First-principles data

[optB88-vdW//rev-vdW-DF2] reaction CH₃CH* → CH₂CH* + H* on Al-terminated D023-ZrAl₃(110) (remark: not checked against measurements): ΔE_rxn (species adsorbed separately) = 0.51 eV
[optB88-vdW//rev-vdW-DF2] cleavage of CH₃CCHNCH₃* into CH₃NCHCCH₂* and H* on the Al/Cu-terminated (101) surface of θ-phase CuAl₂ (remark: not checked against measurements; the surface itself rearranges): ΔE_rxn (species adsorbed separately) = 0.12 eV
[ωB97M-V//r²SCAN+rVV10] unpassivated clean GaN(101̄0) surface, reaction NH3(g) → NH2* + H* (dissociative adsorption; NH2 goes to the B atom and H to the N atom) at two bonded surface atoms (bare B and bare N), periodic surface cell, 1.32 nm² (remark: not checked against measurements): energy of the product relative to the separated reactants = -1.23 eV
[RPBE//rev-vdW-DF2] the reaction Al(CH3CH(CH2)CH3)I* → Al(CH3CH(CH2)CH3)* + I* on Al/Cu-terminated η2-CuAl(001) (axes b < c < a) (remark: this method puts whole depositions too far uphill): ΔE_rxn (species adsorbed separately) = -0.16 eV
[RPBE//r²SCAN+rVV10] Ge(111) terminated with one Br per outermost Ge atom, etch step (*Ge)2GeBr2 + HF(g) → (*Ge)GeBr2F + *GeH (HF breaking the Ge-Ge back bond; once the site has reacted with 1 Br2), 1.25 nm^2 surface supercell (remark: not checked against measurements; an adsorbed atom starts beneath the surface; includes the strain of a crowded layer): reaction energy relative to the separated reactants, at the most favorable site found = 0.17 eV
[rev-vdW-DF2] the reaction CCHCCC* → CCHCC* + C* on Al/Ru-terminated RuAl(110) (remark: not checked against measurements): ΔE_rxn (species adsorbed separately) = -0.47 eV
[optB88-vdW//rev-vdW-DF2] loss of one N atom from adsorbed N₂O to the Rh(111) surface, leaving NO* and N*, at a chlorine precoverage of 6.0 atoms per nm², cell cross-section 1.01 nm^2 (remark: not checked against measurements): ΔE_rxn (species adsorbed separately) = -0.91 eV
[rev-vdW-DF2 on r²SCAN+rVV10 geometries] amorphous-phase Si₂N₂O, reaction Si-O + CH3OH → Si-OCH3 + H-O of one molecule with one Si-O bond, attack at the Si of one SiO1N3 unit, 1.64 Å bond taken as typical, leaving O shared by 2 Si with a bridging angle of 128° (remark: the same calculation in r2SCAN+rVV10 missed its lab check on reaction energies; a learned potential made the glass; other bonds change too; the attacked bond doesn't fully break): net reaction energy E_rxn (reference: molecule in vacuum and empty glass matrix, negative values favorable) = 1.97 eV
[HSE06-D3(BJ)//r²SCAN+rVV10] clean silicon (001) 2×1 surface under an equibiaxial in-plane strain of +1.5%, reaction In (adatom) + Si (top layer) → In (top layer) + Si (adatom) (an adatom's exchange into the top layer), periodic surface cell, 2.44 nm² (remark: not checked against measurements; its electronic state is in doubt): reaction energy (ΔE_rxn) = 0.61 eV
[RPBE//rev-vdW-DF2] splitting of surface-bound SiFI into surface-bound SiI and one fluorine adatom on the silicon/titanium-terminated (131) face of C54 TiSi₂ (a-axis shortest, c-axis longest) (remark: not checked against measurements): ΔE_rxn (species adsorbed separately) = -0.67 eV
[RPBE//rev-vdW-DF2] CH₃NCCH₂* → CH₃N* + CH₂C* on Al-terminated Ni₂Al₃(101̄1) (remark: not checked against measurements): ΔE_rxn (species adsorbed separately) = -0.41 eV
[r²SCAN+rVV10//rev-vdW-DF2] the reaction ScCp2* + H* → Sc(Cp)* + CpH* on Sc/Si-terminated ScSi(010) (axes c < a < b) (remark: this method puts whole depositions too far uphill): ΔE_rxn (species adsorbed separately) = 1.87 eV
[optB88-vdW//rev-vdW-DF2] reaction Hf(CH3O)(MeCp)2(CH3)(NH3)* → Hf(CH3O)(MeCp)2(CH3)(NH2)* + H* on Hf/N-terminated HfN(100) (remark: this method puts whole depositions too far uphill): ΔE_rxn (species adsorbed separately) = -0.33 eV
[optB88-vdW//rev-vdW-DF2] cyclo[C(CH₂CH₃)CH₂CH₂CH₂CH₂]* → cyclo[C(CH₂CH₃)CH₂CH₂CH₂CH]* + H* on Ir(100) (remark: not checked against measurements): ΔE_rxn (species adsorbed separately) = -0.70 eV
[RPBE//rev-vdW-DF2] elementary step CH₂CC* → CHCC* + H* at the Si/Ti-terminated (0001) surface of Ti₅Si₃ (remark: not checked against measurements; the program warned about an electronic state): ΔE_rxn (species adsorbed separately) = -0.96 eV
[RPBE//rev-vdW-DF2] elementary step Si₃H₈* ⟶ SiH₃SiH₂* + SiH₃* on TaSi₂(101̄2) (Si termination) precovered with 7.9 CH₃/nm², cell cross-section 1.53 nm^2 (remark: not checked against measurements; the surface itself rearranges; the layer rearranges into a lower form than its reference; an adsorbed state may be short-lived; it may split as it lands; the layer rearranges into a higher form than its reference, and a lower one may exist; the layer has a lower arrangement that the search missed): ΔE_rxn (species adsorbed separately) = 0.53 eV
[HSE06-D3(BJ)//r²SCAN+rVV10] Si0.5Ge0.5(100)-(2×1), with one Cl on each dimer atom, etch step (*Si)SiCl3 + HCl(g) → *SiH + SiCl4(g) (HCl breaking the last Si-Si back bond; once the site has reacted with 2 HCl), at the Si that starts bonded to Cl at 2.04, Cl at 2.04, Cl at 2.04 and Si at 2.38 Å, whose 2.38 Å bond breaks, 1.22 nm² cell (remark: not checked against measurements; includes the strain of a crowded layer; may include the relief of strain in an etched pit; one random arrangement of the alloy): ΔE (separated reactants → separated products) = -1.01 eV, energy of reaction from infinitely separated reactants to surface-bound products prior to desorption = -1.54 eV, desorption energy E_des of the volatile product = 0.53 eV
[HSE06-D3(BJ)//r²SCAN+rVV10 with a CCSD(T) cluster correction] otherwise H-covered Si(001)-2×1, reaction C3H7* → H* + C3H6(g) (β-hydride elimination; the group's β H atom goes to the Si atom that bore the alkyl) at the two atoms of one dimer (Si-C3H7 and Si-H), 2.36 nm² cell (remark: not checked against measurements): energy of reaction including desorption of the gaseous product = 1.53 eV, surface reaction energy before desorption of the gaseous product = 1.31 eV, E_des of the gas-phase product = 0.22 eV
[rev-vdW-DF2 on r²SCAN+rVV10 geometries] amorphous SiCN:H with a hydrogen content of 21 at.% (simulation cell Si₄₆N₃₂C₂₆H₂₈), reaction Si-N + H2 → Si-H + H-N of one molecule with one Si-N bond, at one 1.84 Å bond picked for a low product, with the attacked Si bonded to 1 N and 3 C, and the leaving N to 3 Si at angles of 84° and 132° to the bond (remark: the same calculation in r2SCAN+rVV10 missed its lab check on reaction energies; the glass is a bond-switching model; this glass's gap and easiest reactions may be those of defects): net reaction energy E_rxn (reference: molecule in vacuum and empty glass matrix, negative values favorable) = -0.73 eV
[rev-vdW-DF2//r²SCAN+rVV10] amorphous Al₂O₃ (bare surface), etch step *AlCl + HCl(g) → *AlCl-Cl + H (on 1 Cl) (HCl splitting its H-Cl bond; once the site has reacted with 1 HCl), site Al initially bonded to O (1.71 Å), O (1.79 Å), O (1.82 Å) and Cl (2.11 Å), 1.11 nm² cell (remark: not checked against measurements; one patch of a glass that a learned potential made; other bonds change too; the product isn't quite the equation's): E(product) − E(separated reactants) = -0.38 eV
[RPBE//rev-vdW-DF2] Si₃H₈* dissociation to SiH₃SiH₂SiH₂* + H* on the Ru/Si termination of CsCl-type RuSi(110), Si-precovered at 14.4 nm⁻², cell cross-section 0.97 nm^2 (remark: not checked against measurements; the surface itself rearranges): ΔE_rxn (species adsorbed separately) = -0.44 eV
[r²SCAN+rVV10//rev-vdW-DF2] dissociation of adsorbed HCHO into adsorbed HCO and H on PF₃-precovered Ru(0001) (2.9 PF₃ per nm²), cell cross-section 1.02 nm^2 (remark: not checked against measurements): ΔE_rxn (species adsorbed separately) = -0.40 eV
[optB88-vdW//rev-vdW-DF2] CoH(PF₃)₄(ads) → Co(PF₃)₄(ads) + H(ads) on CoSi₂(111) (Si termination, Si precoverage 6.1 nm⁻²), cell cross-section 1.49 nm^2 (remark: this method puts whole depositions too far uphill; the surface itself rearranges): ΔE_rxn (species adsorbed separately) = -1.00 eV
[optB88-vdW//rev-vdW-DF2] the reaction SiH3CH3* → CH3* + SiH3* on Si-terminated HfSi(210) (axes b < c < a) (remark: not checked against measurements): ΔE_rxn (species adsorbed separately) = 0.60 eV
[HSE06-D3(BJ)//r²SCAN+rVV10] amorphous SiO2 with 4.1 OH per nm², reaction O-H* + O-InEt2* → (O)2InEt* + C2H6 (later ligand exchange; following O-H* + InEt3 → O-InEt2* + C2H6; the grafted In is bonded to one O and one OH of the surface), 1.45 nm² cell (remark: not checked against measurements; one patch of a glass that a learned potential made): energy of reaction including desorption of the gaseous product = 0.12 eV, energy of reaction to the separated products at the best site found = 0.08 eV, surface reaction energy before desorption of the gaseous product = -0.15 eV, E_des of the gas-phase product = 0.27 eV
[optB88-vdW//rev-vdW-DF2] the reaction Mo(HBr)(NH2)Br* → Mo(NH2)Br* + HBr* on Mo/N-terminated β-Mo2N(001) (remark: this method puts whole depositions too far uphill; the program warned about an electronic state): ΔE_rxn (species adsorbed separately) = -0.06 eV
[r²SCAN+rVV10] sp²-bonded amorphous BN, reaction B-N + HCl → B-Cl + H-N of one molecule with one B-N bond, single site chosen for a low-energy product: bond length 1.51 Å, B under attack bound to 3 N, departing N bound to 3 B with angles of 105° and 135° to that bond (remark: this method missed its lab check on reaction energies; the glass is a bond-switching model; the molecule splits at another bond first): net reaction energy E_rxn (reference: molecule in vacuum and empty glass matrix, negative values favorable) = -2.53 eV
[rev-vdW-DF2] reaction Ti(CH3)(NH2)Cp2* → Ti(NH2)Cp2* + CH3* on N/Ti-terminated TiN(100) (remark: this method puts whole depositions too far uphill): ΔE_rxn (species adsorbed separately) = -0.54 eV
[rev-vdW-DF2] hydrogen transfer from adsorbed CH₃O to the N-terminated ε-TaN(101̄1) surface to form adsorbed HCHO (remark: not checked against measurements): ΔE_rxn (species adsorbed separately) = -0.67 eV
[HSE06-D3(BJ)//r²SCAN+rVV10] otherwise H-passivated diamond(001)-2×1, reaction SiH2(g) → SiH2* (addition to dangling bonds; the Si atom bridges the two sites) at the two atoms of one dimer (bare C and bare C), periodic surface cell, 1.01 nm² (remark: not checked against measurements; a structure isn't fully relaxed): energy of the product relative to the separated reactants = -4.24 eV
[rev-vdW-DF2] the reaction AlH(CH3)2* → AlH(CH3)* + CH3* on Al/Ni-terminated NiAl(110) precovered with 5.3 CH3 per nm², 0.94 nm² cell (remark: this method puts whole depositions too far uphill): ΔE_rxn (species adsorbed separately) = 0.32 eV
[rev-vdW-DF2] elementary step CH₃(ads) → CH₂(ads) + H(ads) on NiSi(111) terminated by both Ni and Si, at CH₃ precoverage of 5.2 nm⁻², cell cross-section 1.16 nm^2 (remark: not checked against measurements; the layer rearranges into a higher form than its reference, and a lower one may exist): ΔE_rxn (species adsorbed separately) = 0.37 eV